{"formula": "Al3YCl12(10-10) surface", "sg": "#151", "case": "terminated by 2 Cl over 2 Al, 4 Cl, 2 Cl, Y (out of YCl2) and 4 Cl, from the bulk band edges", "xc": "HSE", "CBM depth below vacuum [eV]": 3.96}